Calculated properties

HSE06 run on CaAl2O4 (P21/m, No. 11), nickel substitutional on calcium, substitution level 1/4 (remark: doubtful: the result may have an error that comes from the set-up or the analysis) finished: avg. dopant–NN distance (7 neighbors) = 2.397 angstrom
r²SCAN run on (010) Pb3SnSe4 surface (C2/m, No. 12), 10.7 Å thick film finished: surface energy = 0.5 J m-2